First-principles data

* LuBiO₃ (space group #161): DFT (r2SCAN) formation energy -2.53 eV/atom
* Rh₂Ir₂Pt₂Al₇ (space group #166): DFT (r2SCAN) density 10.45 g/cm³, energy above competing phases 14 meV/atom, cohesive energy 5.83 eV/atom, states at Fermi level 0.28 per eV per atom
* Rb₂PH₂ (space group #8): DFT (r2SCAN) volume 26.8 Å³/atom
* GdBS3 (space group P-1): DFT (r2SCAN) density 4.14 g/cm³, energy above competing phases 71 meV/atom, cohesive energy 5.17 eV/atom
* NaMn₂CrO₆ (space group #15), ion: Na, by: interstitial: the learned potential PET-OMat (on structures that it relaxed and DFT didn't) migration barrier for interstitial Na, by a learned potential 0.11 eV
* Au₄Al (space group #124): DFT (r2SCAN) net magnetic moment 0.00 μB/atom
* KIr₂B₂ (space group #139): DFT (PBE) density 7.91 g/cm³, energy above competing phases -84 meV/atom, cohesive energy 5.86 eV/atom, states at Fermi level 0.24 per eV per atom
* VP₂O₇ (space group #15): DFT (PBE) net magnetic moment 0.00 μB/atom
* SrLaO₂Cl (space group #63): r2SCAN+rVV10 formation energy -3.29 eV/atom
* Li₇Lu₈AgO₁₆ (space group #8): hybrid DFT (HSE06) volume 12.0 Å³/atom
* Ta6Te2Se (space group Pmmn): r2SCAN+rVV10 calculated band gap 0.00 eV
* MgH₂ (space group #205): DFT (r2SCAN) density 1.59 g/cm³, energy above competing phases 37 meV/atom, cohesive energy 2.36 eV/atom; vs measured: MgH2 (P42/mnm): density 1.4 g/cm³, cohesive energy 658.3 kJ/mol (enthalpy of atomisation at 298 K)
* As2O (space group Pmmn): r2SCAN+rVV10 formation energy -0.42 eV/atom
* Li₃Cr₂O₅ (space group #5): DFT (r2SCAN) net magnetic moment 0.00 μB/atom
* AgCrP₂Se₆ (space group #5): r2SCAN+rVV10 volume 23.3 Å³/atom
* Rb₂ScReO₆ (space group #163): DFT (r2SCAN) formation energy -2.35 eV/atom